[PBEsol on rescaled r2SCAN geometries] platinum dialuminide (space group Fm-3m, #225), bromine trapped by the platinum vacancy (remark: not checked against measurements; the lowest interstitial has a host atom off its site, which may take a high barrier to reach; in the undisturbed crystal it would dissolve less, bind to vacancies much more strongly and perhaps move faster): log₁₀(N_vac/N_host) for a trapped Br fraction of 0.5 at T = 100 °C = -28.3, log₁₀(N_vac/N_host) for a trapped Br fraction of 0.5 at T = 400 °C = -15.6, log₁₀(N_vac/N_host) for a trapped Br fraction of 0.5 at T = 800 °C = -9.7